DFT results

* a shorted capacitor of polar (Pca21) Hf0.5Zr0.5O2 (001) between W(110) electrodes, 8 cation planes thick, ordered alloy, bcc W strained to fit the film, abrupt single-domain model, polarization counted from cubic fluorite, with Ti in place of the metal of the electrode's first plane at its top interface, at the top electrode: r2SCAN+rVV10 (remark: this method missed its lab check; a band edge is near the Fermi level in r2SCAN+rVV10, so carriers may spill into the film; includes any change in the interface's bonding) effective screening length 0.075 Å